Simulation summary

Sc-Hf-Pd-Pt compound Sc$_{2}$Hf$_{2}$Pd$_{9}$Pt$_{3}$ [#8] by GGA-PBEsol → mean atomic volume 15.4 Å^3/atom
ordered Hf$_{0.5}$Zr$_{0.5}$Si [#123], uniaxially strained by +3% along [100] by SCAN → mean atomic volume 19.2 Å^3/atom